{"compound": "Cr6Al2GaB6", "space_group": "C2/m", "system": "+1% biaxial strain in the (100) plane", "method": "PET-MAD-S 1.6 (machine-learned potential)", "energy relative to the unstrained structure [meV atom⁻¹]": 2.787, "average in-plane normal stress (+ tensile, − compressive) [GPa]": 4.697}
{"compound": "Y2NbVO8", "space_group": "I-4m2", "system": "+1% biaxial strain in the (110) plane", "method": "PBEsol", "energy relative to the unstrained structure [meV atom⁻¹]": 1.426, "average in-plane normal stress (+ tensile, − compressive) [GPa]": 1.758}
{"compound": "Co3Pt2", "space_group": "P-3m1", "system": "-0.75% biaxial strain in the (0001) plane", "method": "EAM (force field)", "energy relative to the unstrained structure [meV atom⁻¹]": 1.517, "average in-plane normal stress (+ tensile, − compressive) [GPa]": -2.502}
{"compound": "Sb2Te3", "space_group": "R-3c", "system": "+2% uniaxial strain along [1-100]", "method": "r2SCANh", "energy relative to the unstrained structure [meV atom⁻¹]": -5.566, "σ_uniaxial (tensile > 0) [GPa]": -0.165}
{"compound": "C2H18CdN2O12S2", "space_group": "P-1", "system": "+1.6% biaxial strain in the (001) plane, other dimensions held", "method": "rVV10", "energy relative to the unstrained structure [meV atom⁻¹]": 1.207, "average in-plane normal stress (+ tensile, − compressive) [GPa]": 1.268}
{"compound": "PuNi5", "space_group": "P6/mmm", "system": "+0.5% biaxial strain in the (0001) plane", "method": "r2SCAN", "remark": "doubtful", "energy relative to the unstrained structure [meV atom⁻¹]": 0.539, "average in-plane normal stress (+ tensile, − compressive) [GPa]": 1.478}
{"compound": "Ca3YNP2", "space_group": "Immm", "system": "+1.5% uniaxial strain along [001], other dimensions held", "method": "PET-OMat-S+D3(BJ) (machine-learned potential)", "energy relative to the unstrained structure [meV atom⁻¹]": 2.127, "σ_uniaxial (tensile > 0) [GPa]": 2.080}
{"compound": "Mn6SiGeC2", "space_group": "I-42m", "system": "+1% biaxial strain in the (001) plane", "method": "SevenNet-l3i5 (machine-learned potential)", "energy relative to the unstrained structure [meV atom⁻¹]": 2.927, "average in-plane normal stress (+ tensile, − compressive) [GPa]": 4.219}
{"compound": "CoNiGe2Si2", "space_group": "R3m", "system": "+3% biaxial strain in the (0001) plane", "method": "r2SCAN", "remark": "doubtful", "energy relative to the unstrained structure [meV atom⁻¹]": 20.16}
{"compound": "Al2PAs", "space_group": "Pmn2_1", "system": "-2.4% uniaxial strain along [010]", "method": "MACE-MPA-0 (machine-learned potential)", "energy relative to the unstrained structure [meV atom⁻¹]": 4.092, "σ_uniaxial (tensile > 0) [GPa]": -2.418}
{"compound": "alpha-AgGaO2", "space_group": "R-3m", "system": "+0.75% biaxial strain in the (0001) plane", "method": "SevenNet-l3i5 (machine-learned potential)", "energy relative to the unstrained structure [meV atom⁻¹]": 1.070, "average in-plane normal stress (+ tensile, − compressive) [GPa]": 1.794}
{"compound": "Zr2AuGa3", "space_group": "R-3m", "system": "+2.4% biaxial strain in the (11-20) plane, other dimensions held", "method": "r2SCAN", "remark": "doubtful", "energy relative to the unstrained structure [meV atom⁻¹]": 18.58}
{"compound": "Sn4Ge2Se3Te3", "space_group": "P2/m", "system": "+1% biaxial strain in the (001) plane", "method": "PBEsol", "energy relative to the unstrained structure [meV atom⁻¹]": 1.231, "average in-plane normal stress (+ tensile, − compressive) [GPa]": 0.769}
{"compound": "beta-InSe", "space_group": "P6_3/mmc", "system": "+2% uniaxial strain along [0001]", "method": "rVV10", "energy relative to the unstrained structure [meV atom⁻¹]": 1.089, "σ_uniaxial (tensile > 0) [GPa]": 0.551}
{"compound": "Tl2Cu2ZrSe4", "space_group": "C2/m", "system": "+1% biaxial strain in the (001) plane, other dimensions held", "method": "PBEsol", "energy relative to the unstrained structure [meV atom⁻¹]": 1.353, "average in-plane normal stress (+ tensile, − compressive) [GPa]": 1.077}
{"compound": "Au2In2Sb", "space_group": "P-3m1", "system": "-1% biaxial strain in the (0001) plane", "method": "SevenNet-0 (machine-learned potential)", "energy relative to the unstrained structure [meV atom⁻¹]": 0.620, "average in-plane normal stress (+ tensile, − compressive) [GPa]": -0.411}